First-principles data

Compound & Space group & System & Theory & Formation energy with Fermi level in mid gap [eV] \\
\hline
rhombohedral ordered CdTe$_{0.75}$Se$_{0.25}$ & R3m & point defect Te$_\text{Cd}$, 3a site at x = 0, y = 0, z = 0.74, growth conditions giving the lowest defect formation energy & r2SCAN+rVV10 with HSE06 band edges & 1.54 \\